Calculated properties

DFT (PBEsol) run on W2CoPt [No. 139] (remark: without LO-TO splitting) finished: top zone-centre optical mode = 232 1/cm